DFT results

## amorphous In-Ga-Zn oxide (In:Ga:Zn = 4:2:3), metal with a share of the trapped electrons at an O vacancy holding one H (charge -1; with two electrons trapped on metals)
r2SCAN results
remark: such values missed their lab check; a learned potential made the glass; most sites may ionize in a larger cell; some sites include a lasting rearrangement of the glass; most sites are probably less stable than at charge +1
size of the quadrupole coupling C_Q of ⁷¹Ga (mean over 5 sites where that is Ga): 22.5 MHz
size of the quadrupole coupling C_Q of ⁷¹Ga (lowest of 5 sites where that is Ga): 15.3 MHz
size of the quadrupole coupling C_Q of ⁷¹Ga (highest of 5 sites where that is Ga): 33.1 MHz
scatter (1σ) of the size of the quadrupole coupling C_Q of ⁷¹Ga (over 5 sites where that is Ga): 7.8 MHz